Computed values

EuAg₂GaGe (I4mm, tetragonal)
functional: DFT-PBEsol
softest optical mode frequency at q = 0 (negative if unstable): 61.98 cm-1

Ca₂Rh₃As (R3̄m, rhombohedral)
functional: r²SCAN+D3(BJ)
cell volume per atom: 17.2 Å3/atom

GaAl₂P₂Sb (I4̄m2, tetragonal), under uniaxial strain of -2.4% in the [001] direction
functional: PET-MAD-S 1.6+D3(BJ) (machine-learned potential)
strain energy per atom: 3.016 meV atom⁻¹
uniaxial stress (tension positive): -1.681 GPa

BaSrZnTeO₆ (Cm, monoclinic)
functional: BLYP
remark: doubtful: it includes the strain energy of another functional's geometry
formation energy from the elements: -1.87 eV per atom

AuCN (P6mm)
functional: optB88-vdW
cell volume per atom: 16.9 Å3/atom

TiAg₂In (F4̄3m, cubic)
functional: DFT-PBEsol
average DOS within approximately ±0.2 eV of the Fermi level: 0.645 states/eV per atom
average electron speed at the Fermi level: 3.127 10⁵ m/s
G_VRH: 28.08 GPa
isotropic Young's modulus in the Voigt–Reuss–Hill (VRH) scheme: 77.85 GPa
elastic tensor component C11: 120.1 GPa
elastic tensor component C12: 111.2 GPa

KYSSe (R3m, rhombohedral)
functional: PET-OMat-S (machine-learned potential)
cell volume per atom: 27.8 Å3/atom

BaSr3H4P4 (Imm2)
functional: DFT-r2SCAN
remark: without LO-TO splitting
top zone-centre optical mode: 2478 cm-1

MgZnSe2 (R-3m), -1.2% biaxial strain in the (10-10) plane
functional: SCAN+rVV10
theoretical VBM–CBM gap: 0.74 eV

HfThCl₈ (I4̄m2, tetragonal)
functional: DFT-r2SCAN
density: 4.563 g/cm^3
mean distance to the closest neighbouring atom: 2.597 Å
a-axis lattice constant: 8.234 Å
unit-cell edge length c: 7.451 Å
mean nearest-neighbour (NN) distance of thorium for a coordination number of 8: 2.834 Å
mean nearest-neighbour (NN) distance of hafnium for a coordination number of 8: 2.639 Å

KNaPH (P3m1)
functional: WC
softest optical mode frequency at q = 0 (negative if unstable): 77.21 cm-1

ZrPdTe4 (P-3m1)
functional: DFT-HSE06
theoretical VBM–CBM gap: 0.00 eV